gas-phase dissociative ionization e⁻ + MnMe(CO)3 → MnMe(CO)2⁺ + CO + 2 e⁻
functional: r2SCAN-D4//ωB97X-D3(BJ)
remark: not checked against measurements; a ground state's spin is unsure
thermochemical onset at 0 K: 8.64 eV

fragmentation of an isolated CHF₂CF₂ molecule into CHF₂⁻ and CF₂ upon electron attachment, parent molecule: 1,1,2,2-tetrafluoroethyl radical
functional: r2SCAN-D4//ωB97X-D3(BJ)
remark: not checked against measurements
thermochemical onset at 0 K: 2.00 eV

gas-phase dissociative electron attachment e⁻ + Sc(vinyl)Cl2 → ScCl2⁻ + C2H3
functional: CCSD(T)//ωB97X-D3(BJ)
remark: not checked against measurements; spin-contaminated
thermochemical onset at 0 K: 2.13 eV

EI fragmentation PO₂(OH) + e⁻ → [OH]⁺ + PO₂ + 2e⁻ (gas phase)
functional: ωB97M-V//ωB97X-D3(BJ)
remark: not checked against measurements
thermochemical onset at 0 K: 17.52 eV

the gas-phase dissociative ionization e⁻ + In(SH) → In⁺ + SH + 2 e⁻
functional: CCSD(T)//ωB97X-D3(BJ)
remark: not checked against measurements
thermochemical onset at 0 K: 8.94 eV

gas-phase electron-impact dissociative ionization ZrF₄(AsH₃) + e⁻ → F⁺ + ZrF₃(AsH₃) + 2e⁻
functional: PBE0-D3(BJ)//ωB97X-D3(BJ)
remark: not checked against measurements
thermochemical onset at 0 K: 23.98 eV

gas-phase electron-impact dissociative ionization IrFCl₃ + e⁻ → F⁺ + IrCl₃ + 2e⁻
functional: CCSD(T)//ωB97X-D3(BJ)
remark: not checked against measurements
thermochemical onset at 0 K: 20.42 eV

dissociative attachment (e + Zr(OH) → OH⁻ + Zr, gas phase)
functional: ωB97M-V//ωB97X-D3(BJ)
remark: not checked against measurements; an atom's spin-orbit lowering may be too small
thermochemical onset at 0 K: 3.48 eV

gas-phase electron-impact dissociative ionization CHClBr + e⁻ → H⁺ + CClBr + 2e⁻
functional: ωB97M-V//ωB97X-D3(BJ)
remark: not checked against measurements
thermochemical onset at 0 K: 17.13 eV

gas-phase dissociative electron attachment e⁻ + AlCl(SMe) → Al(SMe) + Cl⁻
functional: PBE0-D3(BJ)//ωB97X-D3(BJ)
remark: not checked against measurements
thermochemical onset at 0 K: -0.08 eV

gas-phase dissociative ionization e⁻ + NiCl2(NMe3) → NiCl(NMe3) + Cl⁺ + 2 e⁻
functional: B2GP-PLYP-D3(BJ)//ωB97X-D3(BJ)
remark: not checked against measurements
thermochemical onset at 0 K: 15.78 eV

gas-phase electron-impact dissociative ionization BCl₃(NH₃) + e⁻ → Cl⁺ + BCl₂(NH₃) + 2e⁻
functional: ωB97M-V//ωB97X-D3(BJ)
remark: not checked against measurements
thermochemical onset at 0 K: 18.07 eV

gas-phase dissociative electron attachment e⁻ + Sb(vinyl)3 → Sb(vinyl)2 + C2H3⁻
functional: B2GP-PLYP-D3(BJ)//ωB97X-D3(BJ)
remark: not checked against measurements
thermochemical onset at 0 K: 2.13 eV

gas-phase dissociative electron attachment e⁻ + SiCl2(NEtMe) → SiCl2 + NEtMe⁻
functional: r2SCAN-D4//ωB97X-D3(BJ)
remark: not checked against measurements
thermochemical onset at 0 K: 1.81 eV

gas-phase ion-pair dissociation e⁻ + AlHFCl → AlHCl⁺ + F⁻ + e⁻
functional: ωB97M-V//ωB97X-D3(BJ)
remark: not checked against measurements
thermochemical onset at 0 K: 10.73 eV

the gas-phase dissociative ionization e⁻ + MnI(CO)2 → MnI(CO) + CO⁺ + 2 e⁻
functional: PBE0-D3(BJ)//ωB97X-D3(BJ)
remark: not checked against measurements
thermochemical onset at 0 K: 14.75 eV